Calculated properties

Calculations on thermal ALD of CuAl2 on Al-terminated θ-CuAl2(001) from [CuI]3, then Al(CH3)3 (doses: 10 Pa for 2 s then 100 Pa for 10 s, with 5 s purges) with a mean-field microkinetic model on r2SCAN+rVV10//rev-vdW-DF2 (worse than guessing on published processes) (remark: this model missed its lab check; growth may be false or begin too cold, as the functionals may put it too far downhill; growth from the precursor alone may be false; saturation is unsure, as dense layers rebuild the surface; the cycles deposit an excess of the co-reactant's metal, with solid C favoured; the co-reactant alone keeps depositing its own metal) yield a net Cu loading per cycle at T = 400 °C of 0.0063 atoms/nm².